DFT results

Within r2SCAN meta-GGA, Pt6GaSn [I-42m, tetragonal] is found to have a nearest-neighbour Pt–Ga distance of 2.71 Å, a nearest-neighbour Pt–Sn distance of 2.74 Å and a nearest-neighbour Pt–Pt distance of 2.80 Å.